Calculations on Sb substituting for Sn in BeSnAs2 [R3m] (1 in 7) with PBE yield an energy of substitution of 0.88 eV.

Calculations on silver substituting for gold in CaF2-type In₂Au (substituted fraction x = 1/8) with MACE-MPA-0 (machine-learned potential) yield an energy of substitution of 0.63 eV.

Calculations on S substituting for N (site 1 of 3) in Hf3CN2 [P2/m] (1 in 8) with rSCAN (remark: doubtful: it includes the strain energy of another functional's geometry) yield an energy of substitution of 2.72 eV.

With r2SCAN, we obtain for bromine substituting for iodine in a sheet of ZnI₂ (substituted fraction x = 1/24) an energy of substitution of -0.44 eV.

With PET-OMat-S (machine-learned potential), we obtain for tin substituting for titanium in Ti₂ZrN₃ [P3̄m1] (substituted fraction x = 1/8) an energy of substitution of 6.41 eV.

With SevenNet-0 (machine-learned potential), we obtain for lithium substituting for zinc (site 1 of 3) in ZnMgO₂ [Pm] (substituted fraction x = 1/6) an energy of substitution of -0.50 eV.

Calculations on niobium substituting for molybdenum (next to 6 S) in Mo₂S₃Te [P3m1] (substituted fraction x = 1/8) with PW91 (remark: doubtful: it includes the strain energy of another functional's geometry) yield an energy of substitution of -1.05 eV.

With PBEsol, we obtain for In substituting for Sn in AgCu2Sn [Pmn21] (1 in 8) an energy of substitution of -0.03 eV.

Calculations on aluminum substituting for silicon (site 2 of 2) in MoSiC₂ [P3m1] (substituted fraction x = 1/8) with SCAN (remark: doubtful: it includes the strain energy of another functional's geometry) yield an energy of substitution of 0.49 eV.

Calculations on molybdenum substituting for vanadium in VNbO₅ [Pnma] (substituted fraction x = 1/4) with PBE yield an energy of substitution of 1.68 eV.

With PBEsol, we obtain for bismuth substituting for silicon in ScYSi₂O₇ [C2] (substituted fraction x = 1/6) an energy of substitution of 7.85 eV.

With rev-vdW-DF2, we obtain for hafnium substituting for zirconium in TiZrS₃Se [P3m1] (substituted fraction x = 1/4) an energy of substitution of -0.08 eV.